First-principles data

Q: What does r2SCAN+rVV10 give for amorphous Se<sub>0.66</sub>Te<sub>0.25</sub>P<sub>0.09</sub> (remark: a learned potential made the glass)?
A: The material density is 4.566 g/cm³, the Young's modulus is 14.8 GPa, the mean number of nearest neighbours is 2.17, the average bond distance is 2.466 Å and the ΔE<sub>f</sub> is 0.0824 eV atom⁻¹.

Task: estimate the r2SCAN result for Fe<sub>0.7</sub>B<sub>0.25</sub>Co<sub>0.05</sub> glass (remark: a learned potential made the glass).
Answer: material density 7.295 g/cm³, mean number of nearest neighbours 12.1, average bond distance 2.441 Å and ΔE<sub>f</sub> 0.00528 eV atom⁻¹

Task: estimate the r2SCAN+rVV10 result for amorphous Zn<sub>0.74</sub>Mg<sub>0.15</sub>Zr<sub>0.11</sub>O<sub>1.11</sub> (remark: a learned potential made the glass).
Answer: material density 5.143 g/cm³, Young's modulus 99.4 GPa, average coordination number of the cations 4.40, average bond distance 2.004 Å and ΔE<sub>f</sub> -2.04 eV atom⁻¹

Q: What does r2SCAN+rVV10 give for amorphous Zr70Ti30 oxide (remark: a learned potential made the glass)?
A: The material density is 5.095 g/cm³, the Young's modulus is 144 GPa, the average coordination number of the cations is 6.35, the average bond distance is 2.084 Å and the ΔE<sub>f</sub> is -3.56 eV atom⁻¹.

Task: estimate the r2SCAN+rVV10 result for amorphous La<sub>0.57</sub>Ti<sub>0.43</sub>O<sub>1.71</sub> (remark: a learned potential made the glass).
Answer: material density 5.450 g/cm³, Young's modulus 95.4 GPa, average coordination number of the cations 6.50, average bond distance 2.302 Å and ΔE<sub>f</sub> -3.63 eV atom⁻¹

Q: What does r2SCAN give for Ni<sub>0.72</sub>Y<sub>0.18</sub>W<sub>0.1</sub> glass (remark: a learned potential made the glass)?
A: The material density is 8.965 g/cm³, the mean number of nearest neighbours is 11.7, the average bond distance is 2.682 Å and the ΔE<sub>f</sub> is -0.0973 eV atom⁻¹.

Q: What does a learned potential give for amorphous Se<sub>0.456</sub>Te<sub>0.304</sub>Ge<sub>0.18</sub>Si<sub>0.06</sub>?
A: The mass density ρ<sub>m</sub> is 4.376 g/cm³, the number density of atoms is 29.42 atoms/nm³ and the mean number of nearest neighbours per atom is 2.512.

Q: What does r2SCAN+rVV10 give for amorphous Ge20Si10Se40Te30 (remark: a learned potential made the glass)?
A: The material density is 4.511 g/cm³, the Young's modulus is 17.2 GPa, the mean number of nearest neighbours is 2.62, the average bond distance is 2.471 Å and the ΔE<sub>f</sub> is -0.149 eV atom⁻¹.

Task: estimate the r2SCAN result for amorphous Co88B12 (remark: a learned potential made the glass).
Answer: material density 8.590 g/cm³, mean number of nearest neighbours 12.4, average bond distance 2.447 Å and ΔE<sub>f</sub> 0.0785 eV atom⁻¹

Task: estimate the r2SCAN+rVV10 result for amorphous Se<sub>0.85</sub>Sn<sub>0.15</sub> (remark: a learned potential made the glass).
Answer: material density 4.492 g/cm³, Young's modulus 13.2 GPa, mean number of nearest neighbours 2.32, average bond distance 2.472 Å and ΔE<sub>f</sub> -0.0771 eV atom⁻¹

Q: What does r2SCAN give for Fe<sub>0.85</sub>P<sub>0.1</sub>Co<sub>0.05</sub> glass (remark: a learned potential made the glass)?
A: The material density is 7.422 g/cm³, the mean number of nearest neighbours is 12.5, the average bond distance is 2.577 Å and the ΔE<sub>f</sub> is -0.00783 eV atom⁻¹.

Q: What does r2SCAN+rVV10 give for amorphous Ti<sub>0.82</sub>Bi<sub>0.13</sub>Nb<sub>0.05</sub>O<sub>x</sub> (remark: a learned potential made the glass)?
A: The material density is 4.847 g/cm³, the Young's modulus is 109 GPa, the average coordination number of the cations is 5.78, the average bond distance is 2.006 Å and the ΔE<sub>f</sub> is -3.06 eV atom⁻¹.

Q: What does r2SCAN+rVV10 give for amorphous Hf<sub>0.81</sub>Al<sub>0.19</sub>O<sub>x</sub> (remark: a learned potential made the glass)?
A: The material density is 8.680 g/cm³, the Young's modulus is 160 GPa, the average coordination number of the cations is 6.15, the average bond distance is 2.071 Å and the ΔE<sub>f</sub> is -3.65 eV atom⁻¹.

Q: What does r2SCAN+rVV10 give for amorphous La54Zr36Nb10 oxide (remark: a learned potential made the glass)?
A: The material density is 5.862 g/cm³, the Young's modulus is 92.3 GPa, the average coordination number of the cations is 6.61, the average bond distance is 2.322 Å and the ΔE<sub>f</sub> is -3.64 eV atom⁻¹.

Q: What does r2SCAN+rVV10 give for amorphous Zn<sub>0.72</sub>W<sub>0.15</sub>Ge<sub>0.13</sub>O<sub>1.43</sub> (remark: a learned potential made the glass)?
A: The material density is 5.763 g/cm³, the Young's modulus is 73.3 GPa, the average coordination number of the cations is 4.42, the average bond distance is 1.936 Å and the ΔE<sub>f</sub> is -1.78 eV atom⁻¹.

Task: estimate the r2SCAN+rVV10 result for amorphous lanthanum zirconium oxynitride (La<sub>0.54</sub>Zr<sub>0.46</sub>O<sub>1.436</sub>N<sub>0.196</sub>) (remark: a learned potential made the glass).
Answer: material density 5.916 g/cm³, Young's modulus 99.5 GPa, average coordination number of the cations 6.41, average bond distance 2.338 Å and ΔE<sub>f</sub> -3.44 eV atom⁻¹